Simulation summary

Calculations on BaZnCd3 (space group I4mm) (on the lattice of BaZnIn3) with GGA-PBEsol yield a density of states within about 0.2 eV of the Fermi energy of 0.711 states/eV per atom.

Calculations on WMo2Cr (space group F-43m) (-0.75% biaxial strain in the (001) plane) with r²SCAN yield a computed band gap of 0.00 eV.

Calculations on monoclinic Cu₂B₂STeSe₂ (space group C2) with WC (remark: doubtful: it includes the strain energy of another functional's geometry) yield a ΔH_mix relative to Cu₂B₂SSe₃ (C2) and Cu₂B₂STe₃ (C2) of 15.04 meV/atom.

Calculations on Heusler InAu₂Zr (space group Fm3̄m) with HSE (remark: without LO-TO splitting) yield a maximum zone-center phonon frequency (no LO-TO splitting) of 138 cm-1.